Simulation summary

Compound	Symmetry	System	Functional	Remark	Result
As₂Cu₃KRb₂	R3̄m	-	BEEF-vdW	-	theoretical widest DOS gap near the Fermi level E_F 1.477 eV; theoretical E_LUMO − E_HOMO 1.477 eV
Be₅MnTe₆	Cm	-	hybrid DFT (HSE06)	-	incompressibility 56 GPa
O₈P₂SrTi	C2/c	-	PBEsol+DMFT	-	max. long-lived d moment (PM state) 0.032 μ_B; highest instantaneous on-site magnetic moment of the d electrons 1.159 μ_B
Pt₂Sn₃	P6₃/mmc	point defect Cd_Sn (10-fold site), doped with 4.17% cadmium	optB88-vdW	-	density of states N(E) averaged over approximately E_F ± 0.4 eV 0.344 states/eV per atom
AsCl₅Fr₂	I4mm	point defect Te_Cl (site 2 of 2), 1 out of 20	r2SCAN+rVV10	-	theoretical widest DOS gap near the Fermi level E_F 2.139 eV; theoretical E_LUMO − E_HOMO 0.820 eV
ordered In₀.₇₅Al₀.₂₅Sb₀.₂₅P₀.₅As₀.₂₅	Ima2	-	vdW-DF3-opt2	doubtful: it includes the strain energy of another functional's geometry	energy of mixing ΔE_mix (reference states: In₃AlP₃As and In₃AlSb₃As, both in space group Amm2) 34.27 meV/atom
Ba₆Pd₂Zn	-	slab cut parallel to the (112̄0) plane, ≈8-Å-thick layer with the outermost Ba substituted by Sr, indices in the ordered crystal's lattice basis	DFT (r2SCAN)	-	theoretical energy gap 0.00 eV
Ga₄HgSb₄Se	R3m	point defect Ge_Ga (site 4 of 4), 1 out of 16	optPBE-vdW	doubtful: it includes the strain energy of another functional's geometry	substitution energy E_sub 0.77 eV
BrI₂Na₃	Immm	neutral point defect V_Na (site 2 of 2), vs. pure elements, 30 atoms/cell	DFT (PBEsol)	-	ΔE_f 3.71 eV
AsIn₂N	P1	neutral point defect Asᵢ, vs. pure elements, 24 atoms/cell	DFT (r2SCAN)	doubtful	ΔE_f 2.51 eV
Zr2TiGa2	C2/m	Ta substituting for Ti, 1 in 7	vdW-DF-cx	doubtful: it includes the strain energy of another functional's geometry	substitution energy E_sub 0.54 eV
Bi₅S₄SbTe₅	Cm	freestanding sheet, 1-layer-thick film	DFT-LDA	-	E_vac − E_CBM 4.92 eV